Simulation summary

With r2SCAN meta-GGA, we obtain for tetragonal Ni$_5$Pd$_3$ (#123) a reflectance at 450 nm of 67 %, a reflectance at 550 nm of 68 %, a reflectance at 633 nm of 71 % and a reflectance at 650 nm of 72 %.